Computed values

underdense amorphous InGaZnO$_4$ of density 5.24 g/cm³, Zn atom (bonded to 5 O; 3.34 Å from the defect) at interstitial H (charge -1; as H on metal; nearest metals Zn at 1.8 Å, In at 1.9 Å, Zn at 2.7 Å, Ga at 2.7 Å and In at 2.8 Å) by HSE06 on r²SCAN geometries (remark: such values missed their lab check; a learned potential made the glass; usually not the lowest form at this charge; includes a lasting rearrangement of the glass) => C_Q (e²qQ/h) of ⁶⁷Zn 18.3 MHz
interstitial hydrogen in amorphous Ga$_2$O$_3$, charge -1, as a hydroxyl whose O is bonded to Ga at 1.93 Å, Ga at 1.96 Å, with the next O 1.54 Å from H by r²SCAN (remark: a learned potential made the glass; this method's wavenumbers just missed their lab check) => ν_O-H (harmonic) 3294 cm⁻¹, d(O–H) 0.981 Å, q$_{Bader}$(H) 0.62 e